PET-MAD, harmonic, on a structure that the potential relaxed and DFT didn't gives La4NiSb5 (P-4m2) a lowest optical phonon at Γ (negative if imaginary) by a learned potential of -57 cm⁻¹, a highest phonon at Γ without the LO shift by a learned potential of 251 cm⁻¹, a lowest phonon among the waves that double the cell (negative if imaginary) by a learned potential of -57 cm⁻¹, a most imaginary phonon (negative, or 0 if there is none) by a learned potential of -57 cm⁻¹ and a top of the phonon spectrum by a learned potential of 252 cm⁻¹. PET-OMat, harmonic, on a structure that the potential relaxed and DFT didn't predicts that PdInF5 (C2221) has a lowest optical phonon at Γ (negative if imaginary) by a learned potential of 14 cm⁻¹, a highest phonon at Γ without the LO shift by a learned potential of 553 cm⁻¹, a lowest phonon among the waves that double the cell (negative if imaginary) by a learned potential of 7 cm⁻¹, a most imaginary phonon (negative, or 0 if there is none) by a learned potential of 0 cm⁻¹, a top of the phonon spectrum by a learned potential of 565 cm⁻¹ and a mean phonon frequency by a learned potential of 227 cm⁻¹. PET-MAD, harmonic, on a structure that the potential relaxed and DFT didn't gives LiSrCuO2 (Cm) a lowest optical phonon at Γ (negative if imaginary) by a learned potential of -85 cm⁻¹, a highest phonon at Γ without the LO shift by a learned potential of 818 cm⁻¹, a lowest phonon among the waves that double the cell (negative if imaginary) by a learned potential of -85 cm⁻¹, a most imaginary phonon (negative, or 0 if there is none) by a learned potential of -85 cm⁻¹ and a top of the phonon spectrum by a learned potential of 843 cm⁻¹. PET-MAD, harmonic, on a structure that the potential relaxed and DFT didn't predicts that SiSe (Cmcm) has a lowest optical phonon at Γ (negative if imaginary) by a learned potential of 63 cm⁻¹, a highest phonon at Γ without the LO shift by a learned potential of 519 cm⁻¹, a lowest phonon among the waves that double the cell (negative if imaginary) by a learned potential of -18 cm⁻¹, a most imaginary phonon (negative, or 0 if there is none) by a learned potential of -18 cm⁻¹ and a top of the phonon spectrum by a learned potential of 521 cm⁻¹. PET-MAD, harmonic, on a structure that the potential relaxed and DFT didn't predicts that MgAu2S2 (P41212) has a lowest optical phonon at Γ (negative if imaginary) by a learned potential of 19 cm⁻¹, a highest phonon at Γ without the LO shift by a learned potential of 380 cm⁻¹, a lowest phonon among the waves that double the cell (negative if imaginary) by a learned potential of 21 cm⁻¹, a most imaginary phonon (negative, or 0 if there is none) by a learned potential of 0 cm⁻¹, a top of the phonon spectrum by a learned potential of 381 cm⁻¹ and a mean phonon frequency by a learned potential of 190 cm⁻¹. PET-MAD, harmonic, on a structure that the potential relaxed and DFT didn't predicts that Zr2OSe3 (R-3m) (element: O) has a lowest optical phonon at Γ (negative if imaginary) by a learned potential of 13 cm⁻¹, a highest phonon at Γ without the LO shift by a learned potential of 563 cm⁻¹, a lowest phonon among the waves that double the cell (negative if imaginary) by a learned potential of 7 cm⁻¹, a most imaginary phonon (negative, or 0 if there is none) by a learned potential of 0 cm⁻¹, a top of the phonon spectrum by a learned potential of 563 cm⁻¹ and a mean phonon frequency by a learned potential of 192 cm⁻¹. PET-MAD, harmonic, on a structure that the potential relaxed and DFT didn't gives La2MgPtSe5 (Pnma) a lowest optical phonon at Γ (negative if imaginary) by a learned potential of 24 cm⁻¹, a highest phonon at Γ without the LO shift by a learned potential of 256 cm⁻¹, a lowest phonon among the waves that double the cell (negative if imaginary) by a learned potential of 14 cm⁻¹, a most imaginary phonon (negative, or 0 if there is none) by a learned potential of 0 cm⁻¹, a top of the phonon spectrum by a learned potential of 258 cm⁻¹ and a mean phonon frequency by a learned potential of 131 cm⁻¹. PET-MAD, harmonic, on a structure that the potential relaxed and DFT didn't predicts that Nb4Si3 (C2/c) has a lowest optical phonon at Γ (negative if imaginary) by a learned potential of 67 cm⁻¹, a highest phonon at Γ without the LO shift by a learned potential of 466 cm⁻¹, a lowest phonon among the waves that double the cell (negative if imaginary) by a learned potential of 33 cm⁻¹, a most imaginary phonon (negative, or 0 if there is none) by a learned potential of 0 cm⁻¹, a top of the phonon spectrum by a learned potential of 467 cm⁻¹ and a mean phonon frequency by a learned potential of 244 cm⁻¹. PET-OMat, harmonic, on a structure that the potential relaxed and DFT didn't gives SrMn(CO3)2 (P21/m) a lowest optical phonon at Γ (negative if imaginary) by a learned potential of -94 cm⁻¹, a highest phonon at Γ without the LO shift by a learned potential of 1534 cm⁻¹, a lowest phonon among the waves that double the cell (negative if imaginary) by a learned potential of -95 cm⁻¹, a most imaginary phonon (negative, or 0 if there is none) by a learned potential of -95 cm⁻¹ and a top of the phonon spectrum by a learned potential of 1597 cm⁻¹. PET-MAD, harmonic, on a structure that the potential relaxed and DFT didn't predicts that Cu2ZnGe2 (P3m1) has a lowest optical phonon at Γ (negative if imaginary) by a learned potential of 8 cm⁻¹, a highest phonon at Γ without the LO shift by a learned potential of 285 cm⁻¹, a lowest phonon among the waves that double the cell (negative if imaginary) by a learned potential of 4 cm⁻¹, a most imaginary phonon (negative, or 0 if there is none) by a learned potential of 0 cm⁻¹, a top of the phonon spectrum by a learned potential of 285 cm⁻¹ and a mean phonon frequency by a learned potential of 165 cm⁻¹. PET-MAD, harmonic, on a structure that the potential relaxed and DFT didn't predicts that IrV2O7 (C2/c) has a lowest optical phonon at Γ (negative if imaginary) by a learned potential of 122 cm⁻¹, a highest phonon at Γ without the LO shift by a learned potential of 894 cm⁻¹, a lowest phonon among the waves that double the cell (negative if imaginary) by a learned potential of 48 cm⁻¹, a most imaginary phonon (negative, or 0 if there is none) by a learned potential of 0 cm⁻¹, a top of the phonon spectrum by a learned potential of 911 cm⁻¹ and a mean phonon frequency by a learned potential of 400 cm⁻¹. PET-MAD, harmonic, on a structure that the potential relaxed and DFT didn't predicts that SrAlSbO4 (P-1) has a lowest optical phonon at Γ (negative if imaginary) by a learned potential of 26 cm⁻¹, a highest phonon at Γ without the LO shift by a learned potential of 786 cm⁻¹, a lowest phonon among the waves that double the cell (negative if imaginary) by a learned potential of 10 cm⁻¹, a most imaginary phonon (negative, or 0 if there is none) by a learned potential of 0 cm⁻¹, a top of the phonon spectrum by a learned potential of 786 cm⁻¹ and a mean phonon frequency by a learned potential of 351 cm⁻¹. PET-MAD, harmonic, on a structure that the potential relaxed and DFT didn't gives Hf3In2Ga (P4/mmm) a lowest optical phonon at Γ (negative if imaginary) by a learned potential of 55 cm⁻¹, a highest phonon at Γ without the LO shift by a learned potential of 194 cm⁻¹, a lowest phonon among the waves that double the cell (negative if imaginary) by a learned potential of 26 cm⁻¹, a most imaginary phonon (negative, or 0 if there is none) by a learned potential of 0 cm⁻¹, a top of the phonon spectrum by a learned potential of 197 cm⁻¹ and a mean phonon frequency by a learned potential of 117 cm⁻¹. PET-MAD, harmonic, on a structure that the potential relaxed and DFT didn't predicts that IrP2O5 (C2/m) has a lowest optical phonon at Γ (negative if imaginary) by a learned potential of -68 cm⁻¹, a highest phonon at Γ without the LO shift by a learned potential of 1138 cm⁻¹, a lowest phonon among the waves that double the cell (negative if imaginary) by a learned potential of -63 cm⁻¹, a most imaginary phonon (negative, or 0 if there is none) by a learned potential of -68 cm⁻¹ and a top of the phonon spectrum by a learned potential of 1162 cm⁻¹. PET-MAD, harmonic, on a structure that the potential relaxed and DFT didn't predicts that Ga7C (C2/m) has a lowest optical phonon at Γ (negative if imaginary) by a learned potential of -30 cm⁻¹, a highest phonon at Γ without the LO shift by a learned potential of 1478 cm⁻¹, a lowest phonon among the waves that double the cell (negative if imaginary) by a learned potential of -30 cm⁻¹, a most imaginary phonon (negative, or 0 if there is none) by a learned potential of -30 cm⁻¹ and a top of the phonon spectrum by a learned potential of 1526 cm⁻¹. PET-MAD, harmonic, on a structure that the potential relaxed and DFT didn't predicts that Sn4As2Se (R-3m) has a lowest optical phonon at Γ (negative if imaginary) by a learned potential of 38 cm⁻¹, a highest phonon at Γ without the LO shift by a learned potential of 172 cm⁻¹, a lowest phonon among the waves that double the cell (negative if imaginary) by a learned potential of 14 cm⁻¹, a most imaginary phonon (negative, or 0 if there is none) by a learned potential of 0 cm⁻¹, a top of the phonon spectrum by a learned potential of 173 cm⁻¹ and a mean phonon frequency by a learned potential of 95 cm⁻¹. PET-OMat, harmonic, on a structure that the potential relaxed and DFT didn't gives Sc4Ni2In3Si (Amm2) a lowest optical phonon at Γ (negative if imaginary) by a learned potential of 36 cm⁻¹, a highest phonon at Γ without the LO shift by a learned potential of 407 cm⁻¹, a lowest phonon among the waves that double the cell (negative if imaginary) by a learned potential of -64 cm⁻¹, a most imaginary phonon (negative, or 0 if there is none) by a learned potential of -64 cm⁻¹ and a top of the phonon spectrum by a learned potential of 407 cm⁻¹. PET-MAD, harmonic, on a structure that the potential relaxed and DFT didn't predicts that Ba2InF7 (P21/c) has a lowest optical phonon at Γ (negative if imaginary) by a learned potential of 52 cm⁻¹, a highest phonon at Γ without the LO shift by a learned potential of 452 cm⁻¹, a lowest phonon among the waves that double the cell (negative if imaginary) by a learned potential of 30 cm⁻¹, a most imaginary phonon (negative, or 0 if there is none) by a learned potential of 0 cm⁻¹, a top of the phonon spectrum by a learned potential of 467 cm⁻¹ and a mean phonon frequency by a learned potential of 220 cm⁻¹. PET-MAD, harmonic, on a structure that the potential relaxed and DFT didn't gives RuCu3Si3 (R3) a lowest optical phonon at Γ (negative if imaginary) by a learned potential of 117 cm⁻¹, a highest phonon at Γ without the LO shift by a learned potential of 385 cm⁻¹, a lowest phonon among the waves that double the cell (negative if imaginary) by a learned potential of 82 cm⁻¹, a most imaginary phonon (negative, or 0 if there is none) by a learned potential of 0 cm⁻¹, a top of the phonon spectrum by a learned potential of 448 cm⁻¹ and a mean phonon frequency by a learned potential of 222 cm⁻¹. PET-MAD, harmonic, on a structure that the potential relaxed and DFT didn't predicts that BaLaO2 (R-3m) has a lowest optical phonon at Γ (negative if imaginary) by a learned potential of 92 cm⁻¹, a highest phonon at Γ without the LO shift by a learned potential of 271 cm⁻¹, a lowest phonon among the waves that double the cell (negative if imaginary) by a learned potential of 62 cm⁻¹, a most imaginary phonon (negative, or 0 if there is none) by a learned potential of 0 cm⁻¹, a top of the phonon spectrum by a learned potential of 279 cm⁻¹ and a mean phonon frequency by a learned potential of 177 cm⁻¹.